HSE06 hybrid DFT run on Mg3Sc3CuGe2 [P31m, No. 157], Ga_Ge, 1 out of 6 finished: density of states N(E) averaged over approximately E_F ± 0.4 eV = 0.257 states/eV per atom
r²SCAN+D3(BJ) run on InSb3S2Te4 [P1, No. 1], neutral V_Sb (site 2 of 3), 30-atom cell, chemical potentials of the pure elements finished: formation energy E_f = 1.53 eV
DFT (PBEsol) run on Zn2GaPN4 [I-4, No. 82], (100) surface plane, t_film = 6.7 Å (remark: doubtful: the cell's symmetry or starting geometry may have kept it from a lower structure) finished: EA = 5.81 eV
r²SCAN+SOC run on ordered Mg0.4Hg0.2Zn0.4Se [R3m, No. 160], (11-20) surface plane, t_film = 8.3 Å (remark: doubtful: it includes the strain energy of another functional's geometry) finished: surface energy σ = 0.38 J/m²